When the reaction SiH2CH3* → SiH2* + CH3* (decomposition of an adsorbed fragment; the group's CH3 moves to a surface Si atom that is bonded to its site, and its Si atom bonds to a surface Si atom that is bonded to its site) at neighbouring atoms of two dimers in one row (Si-SiH2CH3 and Si-H) on otherwise clean Si(001)-2×1 (2.36 nm² cell) is calculated with transition-state theory on RPBE//r²SCAN+rVV10 (remark: r2SCAN+rVV10 missed its lab check on barriers; a bare dimer is flat rather than buckled in some state), the lg(k/s⁻¹) at 400 °C is 3.0, the lg(k/s⁻¹) at 600 °C is 5.0, the lg(k/s⁻¹) at 800 °C is 6.2 and the lg(k/s⁻¹) at 1000 °C is 7.1.
When the reaction TaCl3* → TaCl2* + Cl* on Si-terminated TaSi2(10-12) is calculated with optB88-vdW//rev-vdW-DF2 (remark: the same calculation in rev-vdW-DF2 missed its lab check; the surface itself rearranges; the saddle is mainly another motion than the bond's breaking), the activation energy from the adsorbed reactant is 0.43 eV.
We ran GGA-PBEsol on substitutional Mn (Rh site) at the 1/2⟨110⟩ dislocation of edge character in elemental rhodium [Fm-3m, cubic] (dislocation with b = 1/2⟨110⟩ lying along ⟨112⟩ in the (111) slip plane, defect–image distance 9.3 Å along the line) and found that its bulk value of the shortest Mn bond length is 2.65 angstrom, its Löwdin partial charge of Mn in bulk material is 0.50 e and its Hirshfeld magnetic moment of Mn in the bulk is 2.70 μB.
We ran optB88-vdW//rev-vdW-DF2 on SiO on Si-terminated CoSi2(111) (remark: the same calculation in rev-vdW-DF2 missed its lab check on binding energies) and found that its G_ads (harmonic), 10 Pa, 200 °C is -1.11 eV, its G_ads (harmonic), 10 Pa, 300 °C is -0.86 eV and its G_ads (harmonic), 10 Pa, 400 °C is -0.62 eV.
When cyclo[CCCHCHCCCHCH]* -> CHCHCCCHCHCC* on Al/Ir-terminated IrAl(110) is calculated with RPBE//rev-vdW-DF2 (remark: not checked against measurements), the ΔE of reaction with adsorbates at infinite separation is -0.01 eV.
When a neutral F atom interacting with a neutral Cr atom in vacuum (lowest electronic state found, relative to the separated-atom limit) is calculated with scalar-relativistic CCSD(T) (remark: not checked against measurements; less sure, as one determinant describes the pair poorly), the energy relative to the separated atoms at R = 0.2 Å is 4407.7 eV.
When an O atom (bonded to 1 In, 1 Ga and 1 Zn at 1.79 to 2.06 Å) in a-InGaZnO4 (low density, 5.53 g/cc) (defect-free, melt-quenched sample 7) is calculated with LAK on r²SCAN geometries (remark: such values missed their lab check; a learned potential made the glass), the electric quadrupole coupling constant C_Q of the O-17 nucleus is 4.92 MHz.
When the gas-phase reaction AuMe(PH3) → AuMe + PH3 is calculated with CCSD(T)//PBE0-D3(BJ), the BDE at 298 K is 136.6 kJ mol⁻¹.
When the H-loss channel forming PtH⁻ in DEA to gaseous PtH2 is calculated with ωB97M-V//ωB97X-D3(BJ) (remark: not checked against measurements), the E_th (thermochemical, 0 K) is 1.77 eV.
We ran r²SCAN on manganese at an interstitial site in α-aluminum(III) oxide (remark: this charge state isn't settled) and found that its nearest-neighbour distance d_NN of Mn (neighbour: O), charge 0 is 2.06 angstrom.
We ran transition-state theory on r²SCAN+rVV10 on the reaction pyridine → C5H4N* + H* (by C-H scission) on Cu2O(100) with bridging OH at an areal density of 5.6/nm², standing in for copper's native oxide (1.43 nm² supercell, gas pressure 10 Pa) (remark: this method missed its lab check on sticking probabilities) and found that its Arrhenius parameter E_a for the rate constant from the adsorbed state at 250 °C is 1.48 eV, its log₁₀ of the Arrhenius prefactor for the surface reaction starting from the adsorbed state, in s⁻¹, at 250 °C is 12.7, its log10(k/s⁻¹) from the adsorbed state at 250 °C is -1.5, its log10 k_r (reverse reaction, k_r in s⁻¹) at 250 °C is 1.6 and its base-10 logarithm of the per-site forward rate in s⁻¹ at 250 °C, assuming no reverse reaction is -7.0.
When gaseous RhCp(CO) (name: carbonyl(cyclopentadienyl)rhodium) is calculated with r²SCAN-D4//ωB97X-D3(BJ) (remark: not checked against measurements), the E(neutral) − E(anion) at the anion's equilibrium geometry is 1.78 eV.
When Ti-substituted Hf0.5Zr0.5O2 with the tetragonal P42/nmc structure and an Ti cation fraction of 12.5% (coherent with the (111) plane of the polar phase at 0% biaxial strain, in its own most stable orientation, one SQS supercell (Hf14Zr14Ti4O64)) is calculated with r²SCAN+rVV10 (remark: not checked against measurements; the tetragonal cell is distorted, and is tetragonal only on average), the pseudocubic short-axis length is 5.040 angstrom, the intermediate pseudocubic lattice parameter is 5.041 angstrom and the largest of the three pseudocubic cell lengths is 5.254 angstrom.
We ran PBE0-D3(BJ)//ωB97X-D3(BJ) on gaseous FeOBr⁺ (quintet, cation of: bromooxoiron) (remark: the triplet is spin-contaminated, so the true gap may differ much) and found that its E_el(S = 1) − E_el(S = 2) is 0.55 eV.
When MgAlSi [Pnma, orthorhombic] is calculated with PBEsol + Boltzmann transport (remark: the same calculation in r2SCAN missed its lab check), the EMFP at 295 K, ∥ a (ρλ product / phonon-limited resistivity) is 11.0 nm, the λ_b at 295 K, electron mean free path from (ρλ)_b/ρ_ph,b is 12.9 nm, the electron mean free path λ along c at 295 K, from the ρλ product and the phonon-limited resistivity is 12.4 nm, the current-weighted electron mean free path along the a axis at 295 K is 12.0 nm, the current-weighted electron mean free path along the b axis at 295 K is 13.7 nm and the current-weighted electron mean free path along the c axis at 295 K is 13.6 nm.
When the (0001) face of beta-Si3N4 bearing, per square nanometer, 6.0 F and 6.0 NH, then modified by adsorption of 2.7 HF per square nanometer (1.50 nm² supercell) is calculated with r²SCAN+rVV10 (remark: a rebuilt layer, which a real surface needn't reach), the total number of ruptured back bonds in the cell is 3.
We ran LAK on r²SCAN geometries on a Ga atom (bonded to 5 O; 3.44 Å from the defect) at interstitial H (charge +1; as a hydroxyl; nearest metals Zn at 2.2 Å, In at 2.5 Å, In at 2.6 Å, In at 2.7 Å and In at 2.9 Å) in amorphous In-Ga-Zn oxide (In:Ga:Zn = 10:1:1) (remark: such values missed their lab check; a learned potential made the glass) and found that its nuclear quadrupole coupling constant C_Q of ⁷¹Ga is -11.9 MHz.
When gaseous LaCl3(C2H4) (name: trichloro(ethylene)lanthanum) is calculated with binary-encounter-Bethe (BEB) theory on Hartree-Fock orbitals with an ωB97M-V threshold (remark: not checked against measurements; Hartree-Fock's electronic state may differ from DFT's), the total electron-impact ionization cross section at the peak is 19.0 Å² and the E(σ_max) for electron-impact ionization is 70 eV.
When a free-standing (100) film of 4 cation layers cut from polar orthorhombic (Pca21) ZrO2 (polar axis c, in-plane lattice relaxed, with areas as cut, bare) is calculated with r²SCAN+rVV10 (remark: not checked against measurements), the cation interlayer distance d_1,2, counted from the higher-vacuum-level face is 2.525 angstrom, the cation interlayer distance d_2,3, counted from the higher-vacuum-level face is 2.685 angstrom and the cation interlayer distance d_3,4, counted from the higher-vacuum-level face is 2.599 angstrom.
We ran HSE06 on r²SCAN geometries on Cd-substituted InAs (F-43m, 3.7% Cd occupancy on the In site, 6.6×10²⁰ cm⁻³) (neutral dopant repeated periodically, cell clamped at the dopant-free r2SCAN+rVV10 lattice, SO coupling ignored) (remark: this method missed its lab check) and found that its doping-induced increase in optical bandgap is 0.384 eV, its m*_h,opt is 0.458 m_0 and its ω_p (unscreened) is 1.41 eV.
We ran r²SCAN-D4//ωB97X-D3(BJ) on the gas-phase silylation Pt(CH3)2(cod) + SiH4 → Pt(SiH3)(CH3)(cod) + CH4 (cod: 1,5-cyclooctadiene) (remark: not checked against measurements) and found that its ΔH_TS (298 K, singlet, step 2 of 2, vs. separated reactants) is 68.5 kJ mol⁻¹.
We ran r²SCAN with HSE06 band edges on fluorine at an interstitial site in α-quartz germanium(IV) oxide [P3_121, trigonal] (remark: a lower state may be missing; the guest may have taken a host atom's site; the host's gap may be too narrow; the carriers probably lie mostly on the host's atoms) and found that its ε(2+/1+) − E_v is 1.32 eV and its E_c − ε(2+/1+) is 4.17 eV.
We ran ωB97M-V//ωB97X-D3(BJ) on F⁻ formation from gaseous SiF2(NH2)2 by electron-induced ion-pair dissociation, leaving SiF(NH2)2⁺ (remark: not checked against measurements) and found that its E_th (thermochemical, 0 K) is 9.98 eV.
We ran ωB97M-V//ωB97X-D3(BJ) on the gas-phase dissociative electron attachment e⁻ + pyrimidine → C4H3N2⁻ (SMILES [c]1cncnc1) + H (remark: not checked against measurements) and found that its E_th (thermochemical, 0 K) is 3.05 eV.